- VInF3 [Pm-3m]: r2SCAN+rVV10 net magnetic moment 0.0 μB/atom
- C$_{10}$H$_{8}$N$_{2}$O$_{2}$ [P2$_{1}$/c]: r2SCAN+D3(BJ) (remark: doubtful: it includes the strain energy of another functional's geometry) formation energy -0.2 eV/atom
- RhPdAs [P4/nmm], ε_[100] = -0.8%, uniaxial: DFT-LDA volume 15 Å³/atom
- Al$_{7}$PSb$_{6}$ [I$\bar{4}$m2]: CAM-B3LYP (remark: doubtful: the k-mesh, or the interpolation on it, may be too coarse) computed smallest direct gap 5.982 eV
- HgPb$_{2}$SnTe$_{4}$ [P2/m]: DFT (PBEsol) volume 31 Å³/atom
- Na4AuI2Cl [P-1]: DFT (PBEsol) hole mass (harmonic mean over directions) 0.929 m_e
- EuAgTeF [P4/nmm]: r2SCAN meta-GGA mean electron effective mass 0.23 m_e
- ordered K$_{0.25}$Rb$_{0.75}$LiTe [I4mm], -1.5% biaxial strain in (001), no Poisson relaxation: GLLB-SC mean electron effective mass 0.29 m_e